Calculated properties

compound  symmetry  case  method  remark  result
amorphous phase of In-Ga-Zn-O with 1:2:1 cation stoichiometry  -  Zn atom (bonded to 4 O; to 3 O without the defect; 2.72 Å from the defect) at an O vacancy holding two H (charge +2; as one H on metal and a hydroxyl; the missing O was bonded to 2 Ga and 1 Zn; nearest metals Ga at 1.7 Å, Zn at 2.1 Å, Ga at 2.9 Å, Ga at 3.1 Å and Zn at 3.3 Å)  DFT (r2SCAN)  such values missed their lab check; a learned potential made the glass; includes a lasting rearrangement of the glass  zinc-67 quadrupolar coupling C_Q 36.2 MHz; η<sub>Q</sub> 0.48
amorphous phase of In-Ga-Zn-O with 3:1:2 cation stoichiometry  -  O atom (of a hydroxyl; neighbours Zn at 2.00 Å (which has 4 O), In at 2.21 Å (5 O), In at 2.27 Å (6 O); H at 0.971 Å; 0.97 Å from the defect) at interstitial H (charge +1; as a hydroxyl; nearest metals Zn at 2.2 Å, Ga at 2.5 Å, In at 2.6 Å, In at 2.9 Å and In at 2.9 Å)  LAK with a full core hole on r2SCAN geometries  such values missed their lab check; a learned potential made the glass  O K-edge XANES onset shift (same atom, with defect minus without) 2.09 eV; O K-edge XAS centroid shift vs. the same atom in the defect-free structure 1.32 eV
m-O<sub>2</sub>Zr  -  scandium–chlorine complex (Sc<sub>Zr</sub>–Cl<sub>O</sub>), charge +1, spin 1/2, on the O site with 3 Zr at a mean 2.09 Å, about C1 symmetry, nucleus: Zr with 7 O at 2.04 to 2.27 Å, 2.18 Å from the atom with the most spin  r2SCAN on HSE06 geometries  this charge is never the stable one  ⁹¹Zr nuclear quadrupole coupling constant (NQCC) 12.7 MHz; Voronoi spin population of the atom -0.014 electrons
hydroxylated monoclinic HfO2(-111), with 2.3 terminal OH and 2.3 bridging OH per nm²  -  C atom (in C6H17HfN3; bonded to 3 H and N; one of 5 alike) of the adsorbed product of the step O-Hf(NMe2)3* + O → O-Hf(NMe2)2(NMeCH2)* + OH (earlier: Hf(NMe2)4 binds at O-H and loses NMe2 as HNMe2), coverage 0.76 per nm²  HSE06 ΔSCF on r2SCAN+rVV10 geometries  its lab check passed, but had no case like this; the product may have lower forms  C 1s binding energy (referenced to the vacuum level of the adsorbate-free surface, calibrated to one measured line) 290.69 eV
amorphous InGaZnO<sub>4</sub> quenched at 3 K/ps  -  O atom (bonded to 1 In and 2 Ga; 3.52 Å from the defect) at an O vacancy with one H 3.6 Å away (charge -1; as H on metal; the missing O was bonded to 2 In and 1 Zn; the metals nearest to the vacant site are Zn at 1.4 Å, Ga at 1.5 Å, In at 2.4 Å, Zn at 2.9 Å and Zn at 3.5 Å)  LAK on r2SCAN geometries  such values missed their lab check; a learned potential made the glass; metals trap two of the electrons, and in HSE06 such forms are almost never as stable as charge +1  ¹⁷O QCC (C_Q) 5.48 MHz
α-Al2O3  R-3c  interstitial Ru, charge 0, spin 1, about S6 symmetry, nucleus: Al with 6 O at 1.84 to 1.98 Å, 3.69 Å from the atom with the most spin, mean of 6 alike  hybrid DFT (HSE06)  the ground state is unsure; the isotropic part lacks core polarization  principal ²⁷Al hyperfine coupling of smallest magnitude 2.60 MHz; intermediate-magnitude principal value of the ²⁷Al hyperfine tensor 2.95 MHz; principal ²⁷Al hyperfine coupling of largest magnitude 4.24 MHz
amorphous ternary oxide containing gallium and zinc in a mole ratio of 1 to 5  -  O atom (neighbours Ga at 1.93 Å (which has 4 O), Zn at 1.99 Å (4 O), Zn at 2.06 Å (5 O), Zn at 2.16 Å (4 O)), defect-free, quenched sample 6, 1 eV broadening, energy scale calibrated to ZnO's measured peak  r2SCAN with half a core hole  such values missed their lab check; a learned potential made the glass  leading-edge position of the O K-edge XAS at σ<sub>abs</sub> = 0.25 Mb 532.40 eV; center of mass of the O K-edge XAS spectrum between 528 and 548 eV 538.64 eV; E<sub>peak</sub> of the O K-edge absorption (single peak) 535.1 eV
interstitially incorporated In in amorphous W<sub>4</sub>N  -  relaxed from the largest voids, mean over sites  RPBE on r2SCAN geometries  the same calculation in r2SCAN missed its lab check; a learned potential made the glass; a lower path may be missing; other atoms move most in some hops; an estimate, as the glass settled further at some sites; single hops understate the barrier to diffusion  E<sub>sol</sub> at the saddle point of the easiest hop, referenced to bulk In 4.41 eV